First-principles data

Ni3Pt4Fe2 (space group #12)
functional: r2SCAN meta-GGA
energy of formation: -0.24 eV/atom

Bi2Sc2Sr2S (space group #139)
functional: HSE06 hybrid DFT
remark: doubtful: it includes the strain energy of another functional's geometry
energy of formation: -1.22 eV/atom